Simulation summary

compound & space group & experiment & functional & result \\
\hline
MoNi$_3$ & P6$_3$/mmc, No. 194 & - & r2SCAN & calculated density 9.751 g cm⁻³; ⟨d$_{NN}$⟩ 2.512 Å; lattice parameter along the a axis 5.028 Å; unit cell dimension c 4.232 Å; avg. NN distance at the Ni site (12 neighbors) 2.540 Å \\
Sn$_5$S$_2$Se$_2$Te & R3m, No. 160 & - & PBEsol & calculated density 6.007 g cm⁻³; ⟨d$_{NN}$⟩ 2.939 Å; lattice parameter along the a axis 4.200 Å; unit cell dimension c 51.20 Å; avg. NN distance at the Sn site (6 neighbors) 2.967 Å \\
Li$_3$Zr$_3$Pd$_2$PtGa$_3$ & Imm2, No. 44 & - & r2SCAN & calculated density 8.057 g cm⁻³; ⟨d$_{NN}$⟩ 2.722 Å; lattice parameter along the a axis 4.457 Å; b-axis lattice constant 13.37 Å; unit cell dimension c 6.304 Å; average distance d$_{avg}$ from Pt to the 8 nearest atoms 2.736 Å \\
HfTe$_2$ (hafnium ditelluride) & P-3m1, No. 164 & - & PBEsol & calculated density 8.362 g cm⁻³; ⟨d$_{NN}$⟩ 2.860 Å; average distance d$_{avg}$ from Hf to the 6 nearest atoms 2.860 Å \\
MgPbCdCuTe4 & P2/m & - & r2SCAN & calculated density 6.642 g cm⁻³; ⟨d$_{NN}$⟩ 2.830 Å; lattice parameter along the a axis 7.645 Å; b-axis lattice constant 4.151 Å; unit cell dimension c 7.772 Å; β angle of the conventional unit cell 111.5 degrees \\
MgSe & P3m1 & MgSe (phase not stated): density = 4.21 g/cm³ & r2SCAN & calculated density 3.261 g cm⁻³; ⟨d$_{NN}$⟩ 2.574 Å; lattice parameter along the a axis 4.216 Å; unit cell dimension c 20.50 Å; avg. NN distance at the Se site (4 neighbors) 2.575 Å \\
Ge$_3$C$_5$ & P1, No. 1 & - & PBEsol & calculated density 4.997 g cm⁻³; ⟨d$_{NN}$⟩ 1.629 Å; lattice parameter along the a axis 4.220 Å; b-axis lattice constant 4.549 Å; unit cell dimension c 5.477 Å; avg. NN distance at the C site (4 neighbors) 1.863 Å \\
Pd$_2$GeSi & Pmc2$_1$, No. 26 & - & r2SCAN & calculated density 8.422 g cm⁻³; ⟨d$_{NN}$⟩ 2.456 Å; lattice parameter along the a axis 3.532 Å; b-axis lattice constant 6.201 Å; unit cell dimension c 5.646 Å; avg. NN distance at the Pd site (10 neighbors) 2.702 Å \\
NaAlSbH & P6$_3$mc, No. 186 & - & HSE06 & calculated density 3.200 g cm⁻³; ⟨d$_{NN}$⟩ 2.140 Å; lattice parameter along the a axis 4.299 Å; unit cell dimension c 11.20 Å; avg. NN distance at the Sb site (3 neighbors) 2.661 Å \\
Sr$_2$CaSSe$_2$ & C2/c, No. 15 & - & r2SCAN & calculated density 3.977 g cm⁻³; ⟨d$_{NN}$⟩ 2.988 Å; lattice parameter along the a axis 7.452 Å; b-axis lattice constant 12.93 Å; unit cell dimension c 7.445 Å; β angle of the conventional unit cell 109.3 degrees \\
BeHgPb$_2$As$_4$ & I-42m, No. 121 & - & r2SCAN & calculated density 7.239 g cm⁻³; ⟨d$_{NN}$⟩ 2.432 Å; lattice parameter along the a axis 6.029 Å; unit cell dimension c 11.66 Å; avg. NN distance at the Pb site (4 neighbors) 2.726 Å \\
Pd$_5$In & P4/mmm, No. 123 & - & r2SCAN & calculated density 11.36 g cm⁻³; ⟨d$_{NN}$⟩ 2.737 Å; lattice parameter along the a axis 3.295 Å; unit cell dimension c 8.712 Å; avg. NN distance at the Pd site (10 neighbors) 2.773 Å \\